DFT results

| formula | system | method | remark | number of cleaved back bonds in the supercell |
|---|---|---|---|---|
| fluorinated anatase TiO2(001), with 4.7 terminal F per nm², after adsorbing 6.2 HF per nm² | 1.28 nm² cell | r2SCAN+rVV10 | a rebuilt layer, which a real surface needn't reach | 5 |